Task: estimate the DFT (PBEsol) result for NiAs-type rhodium monotelluride.
Answer: lattice parameter a 4.011 Å, c-axis length 5.594 Å, D<sub>calc</sub> 9.822 g/cm^3 and average nearest-neighbor distance 2.705 Å
Experimentally, it has a = 3.99 Å (NiAs type).